Simulation summary

r2SCAN shifted to the HSE06 gap predicts that Cu1 O14 S2 Sm2 Te2 (No. 2) has an index of refraction at 589 nm for light polarized 35° from the c-axis of 1.74, a real part of the refractive index at 589 nm with the electric field 57° off the b axis of 1.81 and a RI at 589 nm (vibration direction 11° from a) of 1.83.
r2SCAN+rVV10 shifted to the HSE06 gap predicts that Li2 Np1 Te4 Tl2 (No. 12) has an index of refraction at 589 nm for light polarized 29° from the c-axis of 2.93, a real part of the refractive index at 589 nm with the electric field 21° off the b axis of 3.05 and a RI at 589 nm (vibration direction 53° from a) of 3.20.
r2SCAN+rVV10 shifted to the HSE06 gap gives Ga1 S1 Se1 (No. 1) an index of refraction at 589 nm for light polarized 43° from the c-axis of 2.57, a real part of the refractive index at 589 nm with the electric field 48° off the b axis of 2.66 and a real part of the refractive index at 589 nm with the electric field 47° off the b axis of 3.27.
r2SCAN+rVV10 shifted to the HSE06 gap gives Mn1 S6 Sb4 Se1 (No. 12) an index of refraction along b at a wavelength of 589 nm of 4.16, an index of refraction at 589 nm for light polarized 10° from the c-axis of 3.77 and a RI at 589 nm (vibration direction 26° from a) of 4.53.
r2SCAN shifted to the HSE06 gap predicts that La2PdScO6 (C2/m) has an index of refraction along b at a wavelength of 589 nm of 2.33, an index of refraction at 589 nm for light polarized 4° from the c-axis of 2.41 and a n(589 nm) nearly ⊥ bc of 2.69.
r2SCAN shifted to the HSE06 gap gives Ag1 Al1 F6 K1 (No. 5) an index of refraction at 589 nm for light polarized 30° from the c-axis of 1.40, a RI at 589 nm (vibration direction 31° from a) of 1.51 and an index of refraction along b at a wavelength of 589 nm of 1.61.
r2SCAN+rVV10 shifted to the HSE06 gap gives C13H9FO3 (P-1) an index of refraction at 589 nm for light polarized 49° from the c-axis of 1.63, a real part of the refractive index at 589 nm with the electric field 28° off the b axis of 1.82 and a RI at 589 nm (vibration direction 48° from a) of 2.06.
r2SCAN+U shifted to the HSE06 gap predicts that Ag2 Mn3 O12 V3 (No. 15) has an index of refraction at 589 nm for light polarized 25° from the c-axis of 2.26, an index of refraction along b at a wavelength of 589 nm of 2.34 and a RI at 589 nm (vibration direction 47° from a) of 2.90.
r2SCAN shifted to the HSE06 gap gives NaAgS2O3·H2O (Pc) an index of refraction at 589 nm for light polarized 26° from the c-axis of 1.81, an index of refraction along b at a wavelength of 589 nm of 1.84 and a RI at 589 nm (vibration direction 19° from a) of 1.86. Measurements on NaAgS2O3(H2O) (phase not stated) find a refractive index of 1.69 (at 589 nm, least principal value).
r2SCAN shifted to the HSE06 gap gives F8 K1 Np1 (No. 129) an ordinary index n_o at 589 nm (E ⊥ c) of 1.98 and a refractive index along the c axis at 589 nm of 1.97.
r2SCAN+U shifted to the HSE06 gap predicts that Cr1 Ge1 Nb1 O6 (No. 102) has an ordinary index n_o at 589 nm (E ⊥ c) of 2.22 and a refractive index along the c axis at 589 nm of 2.37.
r2SCAN shifted to the HSE06 gap predicts that dicalcium silicate (No. 15) has an index of refraction along b at a wavelength of 589 nm of 1.69, a RI at 589 nm (vibration direction 36° from a) of 1.69 and an index of refraction at 589 nm for light polarized 11° from the c-axis of 1.70. Experiment gives Ca2SiO4 (α, P63/mmc) a refractive index of 1.724 (at 589 nm, in the basal plane).